DFT results

r2SCAN meta-GGA gives Cl impurity at the Sigma 3 (112) symmetric tilt boundary about [1-10] in bcc Mo (solute coverage of one atom per 0.73 nm²) (remark: not checked against measurements) a surface binding energy of the solute relative to a substitutional site in bulk Mo, negative for binding, for the site inherited from the cleaved boundary of -5.50 eV.